Computed values

## K2PmSmS4 (P2/m, #10)
r2SCAN+rVV10 shifted to the HSE06 gap results
refractive index at 589 nm normal to the ab plane: 2.18
real part of the refractive index for E ∥ b at 589 nm: 2.33
refractive index at 589 nm for light polarized along a: 2.33

## Li3BaReN3 (R-3, #148)
r2SCAN shifted to the HSE06 gap results
refractive index perpendicular to the c axis at 589 nm: 2.57
refractive index at 589 nm for light polarized along c: 3.10

## CaSeO3 (P21/c, #14)
r2SCAN shifted to the HSE06 gap results
principal refractive index at 589 nm (9° from a): 1.77
real part of the refractive index for E ∥ b at 589 nm: 1.88
index of refraction at 589 nm almost perpendicular to the ab-plane: 1.93

## ZnTe (P-3m1, #164)
r2SCAN shifted to the HSE06 gap with spin–orbit coupling results
refractive index perpendicular to the c axis at 589 nm: 3.11
refractive index at 589 nm for light polarized along c: 2.90
measured: ZnTe (F-43m): refractive index 3.1 (300 K, near band gap, long-wavelength side); ZnTe (cubic, F-43m): refractive index 2.7 (at 10600 nm)

## C16H16CuN4O8 (P-1, #2)
r2SCAN+rVV10 shifted to the HSE06 gap results
principal refractive index at 589 nm (26° from a): 1.53
RI at 589 nm (17° from the c axis): 1.98
refractive index n at 45° from [010] (λ = 589 nm): 2.02

## TlMgRuF6 (Cm, #8)
r2SCAN shifted to the HSE06 gap results
refractive index along a* (λ = 589 nm): 1.62
real part of the refractive index for E ∥ b at 589 nm: 1.65
refractive index at 589 nm for light polarized along c: 1.84

## TiSnO3 (P21/m, #11)
r2SCAN+rVV10 shifted to the HSE06 gap results
refractive index at 589 nm normal to the ab plane: 2.34
real part of the refractive index for E ∥ b at 589 nm: 2.39
refractive index at 589 nm for light polarized along a: 2.53

## Li2Sc2NiPdPb2 (P-4m2, #115)
r2SCAN shifted to the HSE06 gap with spin–orbit coupling results
refractive index perpendicular to the c axis at 589 nm: 4.67
refractive index at 589 nm for light polarized along c: 4.41

## CsRbZrO3 (C2/c)
r2SCAN shifted to the HSE06 gap results
refractive index at 589 nm for light polarized along a: 1.76
refractive index at 589 nm normal to the ab plane: 1.82
real part of the refractive index for E ∥ b at 589 nm: 1.83

## Na5WO4N (Cmc21)
r2SCAN shifted to the HSE06 gap results
refractive index at 589 nm for light polarized along a: 1.81
real part of the refractive index for E ∥ b at 589 nm: 1.89
refractive index at 589 nm for light polarized along c: 1.81

## Zn2Ge2AsP3 (C2, #5)
r2SCAN shifted to the HSE06 gap results
index of refraction at 589 nm almost perpendicular to the ab-plane: 3.79
real part of the refractive index for E ∥ b at 589 nm: 3.81
principal refractive index at 589 nm (3° from a): 3.86

## MgSbSe2Br (C2/m, #12)
r2SCAN+rVV10 shifted to the HSE06 gap results
RI at 589 nm (33° from the c axis): 2.72
principal refractive index at 589 nm (32° from a): 3.36
real part of the refractive index for E ∥ b at 589 nm: 3.39

## Cs4La3SmSe8 (R-3m)
r2SCAN+rVV10 shifted to the HSE06 gap results
refractive index perpendicular to the c axis at 589 nm: 2.44
refractive index at 589 nm for light polarized along c: 2.32

## MgIn6Cl8 (R-3, #148)
r2SCAN+rVV10 shifted to the HSE06 gap results
refractive index perpendicular to the c axis at 589 nm: 2.35
refractive index at 589 nm for light polarized along c: 2.49

## PdScF6 (P-1)
r2SCAN shifted to the HSE06 gap results
refractive index at 589 nm for light polarized almost perpendicular to the bc plane: 1.68
RI at 589 nm (26° from the c axis): 1.71
refractive index n at 52° from [010] (λ = 589 nm): 1.75

## PtS2 (R-3m, #166)
r2SCAN+rVV10 shifted to the HSE06 gap results
refractive index perpendicular to the c axis at 589 nm: 3.98
refractive index at 589 nm for light polarized along c: 3.07

## C6H6S6 (P21/c, #14)
r2SCAN+rVV10 shifted to the HSE06 gap results
principal refractive index at 589 nm (35° from a): 1.93
RI at 589 nm (48° from the c axis): 2.13
real part of the refractive index for E ∥ b at 589 nm: 2.32

## BiAuS2 (Cm, #8)
r2SCAN shifted to the HSE06 gap with spin–orbit coupling results
principal refractive index at 589 nm (39° from a): 3.65
real part of the refractive index for E ∥ b at 589 nm: 4.44
RI at 589 nm (48° from the c axis): 4.54

## K2CdBrCl3 (Immm, #71)
r2SCAN+rVV10 shifted to the HSE06 gap results
refractive index at 589 nm for light polarized along a: 1.69
real part of the refractive index for E ∥ b at 589 nm: 1.72
refractive index at 589 nm for light polarized along c: 1.69

## AgBi6O4(PO4)4 (P-1)
r2SCAN shifted to the HSE06 gap results
principal refractive index at 589 nm (18° from a): 2.04
refractive index n at 33° from [010] (λ = 589 nm): 2.23
RI at 589 nm (21° from the c axis): 2.45

## SbTeAt (P3m1)
r2SCAN+rVV10 shifted to the HSE06 gap results
refractive index perpendicular to the c axis at 589 nm: 5.30
refractive index at 589 nm for light polarized along c: 5.05

## Cd2(SO4)(OH)2 (P21/c)
r2SCAN shifted to the HSE06 gap results
principal refractive index at 589 nm (4° from a): 1.69
real part of the refractive index for E ∥ b at 589 nm: 1.70
index of refraction at 589 nm almost perpendicular to the ab-plane: 1.70

## Zr2Ni2AlBi (I-42d, #122)
r2SCAN shifted to the HSE06 gap results
refractive index perpendicular to the c axis at 589 nm: 4.65
refractive index at 589 nm for light polarized along c: 4.89

## Na2PaMoO6 (C2/m, #12)
r2SCAN shifted to the HSE06 gap results
principal refractive index at 589 nm (58° from a): 2.06
principal refractive index at 589 nm (45° from a): 2.30
refractive index n at 41° from [010] (λ = 589 nm): 2.42

## YbRu2O6 (P-31m)
r2SCAN shifted to the HSE06 gap results
refractive index perpendicular to the c axis at 589 nm: 2.78
refractive index at 589 nm for light polarized along c: 2.70

## Rb4HgBi2 (R-3m, #166)
r2SCAN shifted to the HSE06 gap with spin–orbit coupling results
refractive index perpendicular to the c axis at 589 nm: 2.48
refractive index at 589 nm for light polarized along c: 4.36

## LiCeCuP2 (P3m1, #156)
r2SCAN shifted to the HSE06 gap results
refractive index perpendicular to the c axis at 589 nm: 4.75
refractive index at 589 nm for light polarized along c: 5.17

## Rb2CdCrCl6 (I4/mmm, #139)
r2SCAN+U+rVV10 shifted to the HSE06 gap results
refractive index perpendicular to the c axis at 589 nm: 1.85
refractive index at 589 nm for light polarized along c: 2.16

## Rb2As3 (Fmmm, #69)
r2SCAN+rVV10 shifted to the HSE06 gap results
refractive index at 589 nm for light polarized along a: 1.88
real part of the refractive index for E ∥ b at 589 nm: 1.88
refractive index at 589 nm for light polarized along c: 1.08

## AgMg2GaTe4 (I-42m, #121)
r2SCAN+rVV10 shifted to the HSE06 gap results
refractive index perpendicular to the c axis at 589 nm: 2.94
refractive index at 589 nm for light polarized along c: 2.89

## MgV2Se4 (C2/m, #12)
r2SCAN shifted to the HSE06 gap results
principal refractive index at 589 nm (38° from a): 2.75
real part of the refractive index for E ∥ b at 589 nm: 3.57
RI at 589 nm (14° from the c axis): 4.13

## Ca3Si4P6 (P21/m, #11)
r2SCAN shifted to the HSE06 gap results
refractive index at 589 nm normal to the ab plane: 3.37
real part of the refractive index for E ∥ b at 589 nm: 3.53
refractive index at 589 nm for light polarized along a: 3.66